Simulation summary

C22H25Br2NO2S2Sn [No. 2] / rVV10 (remark: without LO-TO splitting) / ω_max(Γ) 3136 cm^-1
In7P2AsSb4 [No. 160] / PBEsol / ΔE_f -0.08 eV atom⁻¹
ScMgNaI6 [No. 149] / SevenNet-l3i5+D3(BJ) (machine-learned potential) (remark: without LO-TO splitting) / ω_max(Γ) 225 cm^-1
ordered Sn0.25Ge0.75Te [No. 47] / PBEsol / lowest optical phonon frequency at Γ (imaginary shown as negative) -72.08 cm^-1 / R(589 nm) 77.21 % / real part of the complex refractive index at 589 nm 3.007 / Im(ñ) at 589 nm 6.061 / real part of the complex refractive index at 193 nm 1.505 / Im(ñ) at 193 nm 2.190
Ga3BN2P2 [No. 156] / r²SCAN / average volume per atom 13.6 A^3/atom
Ni8Pt2Co [No. 12] / SevenNet-0 (machine-learned potential) (remark: without LO-TO splitting) / ω_max(Γ) 265 cm^-1
MgTl2SiTeSe3 [Cm] / PBEsol / calculated energy band gap 0.41 eV
ZrS2I2 [No. 2], biaxially strained by +1.5% in the (001) plane / ωB97X / calculated direct band gap 6.848 eV
NbF4 [No. 139] / rVV10 / D(E) averaged from about 0.2 eV below to about 0.2 eV above E_F 0.661 states/eV per atom / Hill-averaged shear modulus G_H 35.93 GPa / Young's modulus E in the Hill approximation 86.59 GPa / C11 280.0 GPa / C12 13.90 GPa / C13 -1.63 GPa
InAgAuCu [No. 216] / MACE-MPA-0 (machine-learned potential) (remark: without LO-TO splitting) / ω_max(Γ) 148 cm^-1
Ba4CaTe5 [R-3m], +3% biaxial strain in the (0001) plane / PBEsol / average volume per atom 40.7 A^3/atom
TaBiBa2O6 [No. 148], under 3 GPa / PBEsol / average volume per atom 15.2 A^3/atom